Simulation summary

formula & symmetry & theory & remark & elastic Debye temperature [K] \\
\hline
orthorhombic Al$_{2}$InBP$_{4}$ & Amm2, no. 38 & r2SCAN & - & 493.0 \\
Rb2BaCd2S4 & C2/m & PET-MAD-S 1.6 (machine-learned potential) & - & 162.6 \\
monoclinic La$_{3}$Ag$_{4}$Sn$_{2}$Ge$_{2}$ (lanthanum silver tin germanide) & C2/m, no. 12 & PBEsol & doubtful: it relaxed to a cell whose proportions differ from the given one's by over 8% & 284.3 \\
monoclinic Bi$_{3}$SbTe$_{6}$ & P2$_{1}$/m, no. 11 & PBEsol & - & 113.0 \\
SrTe3 & P-421m & r2SCAN & - & 178.9 \\
Pd7Pb8 & P2/m & PET-MAD-S 1.6 (machine-learned potential) & - & 166.7 \\
monoclinic Hg$_{3}$MgO$_{2}$S$_{2}$ & C2, no. 5 & r2SCAN & - & 162.3 \\
WRu2Ga & P4/mmm & PBEsol & - & 403.1 \\
orthorhombic Zr$_{4}$Fe$_{2}$As$_{3}$ (zirconium iron arsenide) & Amm2, no. 38 & PET-OMat-S (machine-learned potential) & - & 401.7 \\
Rh3Pb & Fmmm & HSE06 & - & 244.5 \\
Cd2Si2P3As & C2 & PBEsol & - & 354.5 \\
SrPtZn & Pnma & PBEsol & - & 221.5 \\